compound, symmetry, case, method, remark, E_vac − E_VBM [eV]
Tm2OS2(10-2), P21/c, "terminated by S over Tm, from the bulk band edges", r²SCAN, 4f levels left out, 5.87
Cs2LiCo(CN)6(110), Fm-3m, "terminated by 2 N over 2 C, from the bulk band edges", HSE06, -, 9.18
Ba5Nb2O10(110), Cmc21, "terminated by half a plane of Ba4O2 over O, from the bulk band edges", HSE06, -, 4.83
CuSi2P3(110), Cc, "terminated by P over Si and P, from the bulk band edges", HSE06, -, 5.70
CdAl4O7(100), C2/c, "terminated by half a plane of CdO over AlO2, from the bulk band edges", HSE06, -, 7.64
C14H16Ag2F6N6O8S2(001), C2/m, "terminated by O over 2 H, from the bulk band edges", r²SCAN+rVV10, -, 5.83
zinc diphosphide(110), Pna21, "terminated by Zn over ZnP2, from the bulk band edges", HSE06, -, 5.41
lead tellurite(110), P41, "terminated by half a plane of Pb2Te2 over 2 O, from the bulk band edges", HSE06, -, 6.39
K6Na3AlSb4, P63/mmc, "(0001) surface, ending in half a plane of K over Sb, from the bulk band edges", r²SCAN+rVV10, -, 2.75
CuMg2O3(20-1), C2/m, "terminated by O over Mg, from the bulk band edges", r²SCAN, -, 4.18
Na3Mn2SbO6(131), C2/m, "terminated by O over Na3Mn2SbO4, from the bulk band edges", r²SCAN+U, -, 4.00
KSb2Se4(10-1), P-1, "terminated by K over Se, from the bulk band edges", HSE06, -, 4.42
Al2Si2O5(OH)4, Cc, "(010) surface, ending in SiO (out of AlSiO2H) over O, O, H, AlOH (out of AlSiO2H) and SiO2, from the bulk band edges", HSE06, -, 9.13
BaIn2As2(001), P2/m, "terminated by Ba over In, from the bulk band edges", r²SCAN+rVV10, -, 3.39
PtP2O6(101), Pmna, "terminated by half a plane of O over O and P, from the bulk band edges", r²SCAN, -, 8.05
Sr(NO3)2, Pa-3, "(111) surface, ending in 3 O over 3 O and 3 N, from the bulk band edges", r²SCAN, -, 8.81
orthorhombic silicon diselenide(010), -, "terminated by Se over Si, from the bulk band edges", r²SCAN+rVV10, -, 5.87
Rb3BAs2(110), C2/c, "terminated by RbAs over Rb, from the bulk band edges", HSE06, -, 3.20
Ba2Lu2O5(110), Ima2, "terminated by half a plane of Lu over BaO, from the bulk band edges", HSE06, -, 3.79
KB5O7(OH)2·H2O(100), P21/c, "terminated by H over O2H, from the bulk band edges", r²SCAN+rVV10, -, 7.34
La4Ti3O12(01-12), R-3, "terminated by TiO over O, from the bulk band edges", r²SCAN, -, 5.71
Zr2Pt2GaBi, I-42d, "(101) surface, ending in ZrBi over Pt, from the bulk band edges", HSE06, -, 4.34
AgIn5Te8(103), P-42m, "terminated by 2 Te over In, from the bulk band edges", r²SCAN+rVV10, -, 5.43
Zn3MnSe4(102), I-42m, "terminated by Zn3MnSe4 over Zn3MnSe4, from the bulk band edges", HSE06, -, 6.26